DFT results

Pb5S3Se2 in C2/m
functional: DFT-PBEsol
VRH shear modulus G: 31.56 GPa
isotropic Young's modulus in the Voigt–Reuss–Hill (VRH) scheme: 79.97 GPa
Poisson's ratio (Hill): 0.267
longitudinal sound speed in the polycrystalline material: 3.521 km s⁻¹
polycrystalline shear wave velocity: 1.986 km s⁻¹

C14 ZrV2(10-10) slab, 4.5-Å-thick slab
functional: HSE12s
remark: doubtful: it includes the strain energy of another functional's geometry
surface formation energy: 1.87 J/m2

beta-diniobium carbide in P-31m, Mn substituting for Nb, 1 of 18 replaced
functional: DFT-HSE06
substitution energy: 1.99 eV

tellurium in Pm-3m
functional: DFT-r2SCAN
density of states within about 0.2 eV of the Fermi energy: 0.547 states/eV per atom
⟨v_F⟩: 16.08 10⁵ m/s

MgBeZn2O4(100) slab in I-42m, 11.0-Å-thick slab
functional: DFT-PBEsol
CBM depth below vacuum: 5.43 eV

Sn2PtS2Se4 in P3m1, neutral Se vacancy (site 4 of 4), 36-atom cell, from the pure elements
functional: optB88-vdW
remark: doubtful: it includes the strain energy of another functional's geometry
ΔE_f: 1.08 eV

Y5Zr3N8 in R-3m
functional: DFT (LDA)
density of states within about 0.4 eV of the Fermi energy: 0.210 states/eV per atom

A15 V3Sn in Pm-3n
functional: PBEsol+DMFT
largest screened d-shell local moment in the paramagnetic phase: 0.400 μB
largest instantaneous d-shell moment m_inst: 1.961 μB
QP mass enhancement: 1.429

CrRu2(100) slab in C2/m, 18.5-Å-thick slab
functional: DFT-r2SCAN
work function φ: 4.40 eV

In3Ga3As2Sb4 in P3m1, neutral In vacancy (site 1 of 3), 36-atom supercell, referenced to the pure elements
functional: MACE-MPA-0 (machine-learned potential)
ΔE_f: 1.12 eV

BaRhTeO6, (11-20) slab, about 8 Å thick, orientation given in the ordered crystal's axes, with sulfur in place of the outermost oxygen
functional: HISS
theoretical VBM–CBM gap: 0.00 eV

Fe2Co2Al in R-3m
functional: PBEsol+DMFT
theoretical VBM–CBM gap: 0.00 eV

CoPt5Ni4(110) slab in P4/mmm, 3.8-Å-thick slab
functional: DFT-HSE06
magnetic moment: 0.88 μB per atom

CdHg6SeTe6 in Imm2, In substituting for Hg (site 1 of 3), 1 of 12 replaced
functional: r²SCAN+SOC
remark: doubtful: it includes the strain energy of another functional's geometry
substitution energy: 0.01 eV

Sr2HgGe(110) slab in Fm-3m, 10.9-Å-thick slab
functional: HSEsol+SOC
theoretical min. direct gap: 0.436 eV

NbMoN2 in P63/mmc
functional: PET-MAD-S 1.6 (machine-learned potential)
formation energy per atom: -0.92 eV/atom

Sc4C2SbP in P-6m2, Bi substituting for Sb, 1 of 4 replaced
functional: r²SCAN+SOC
density of states within about 0.4 eV of the Fermi energy: 0.216 states/eV per atom

Mo3Si4 in I4/mmm, neutral Mo vacancy (14-fold site), supercell of 35 atoms
functional: DFT-r2SCAN
density of states within about 0.4 eV of the Fermi energy: 0.271 states/eV per atom

La3Rh2PtSn3 in P-62m, (10-10) surface, 12.9 Å film
functional: DFT-PBEsol
work function φ: 2.77 eV

wurtzite gallium phosphide in P63mc, As substituting for Ga, 1 of 24 replaced
functional: DFT-r2SCAN
a-axis lattice constant: 3.856 Å
c-axis length: 6.346 Å
average distance from the dopant site to its 4 nearest neighbors: 2.508 Å
relative variation of the volume per atom: 0.924 %

HfSnS2Te2 in Imma
functional: DFT-PBEsol
a-axis lattice constant: 7.734 Å
unit-cell edge length b: 7.755 Å
c-axis length: 10.64 Å

Ni10As2Te3Se in Amm2
functional: r²SCAN+D3(BJ)
formation energy per atom: -0.23 eV/atom

IrRhNi2Al4 in R-3m, (11-20) surface, 4.2 Å film
functional: vdW-DF2
work function φ: 5.00 eV

Pd3AuSb8 in R-3, Pb substituting for Sb (next to 1 Au, 2 Pd and 1 Sb), 1 in 16
functional: DFT-HSE06
substitution energy: 0.42 eV